Computed values

Formula & Space group & System & Theory & ΔE vs. the undeformed cell [meV atom⁻¹] & Tension-positive uniaxial stress [GPa] \\
\hline
ordered Mg$_{0.75}$Zn$_{0.25}$O & P3m1, no. 156 & under uniaxial strain of -1% in the [0001] direction & BLYP & 0.639 & -1.594 \\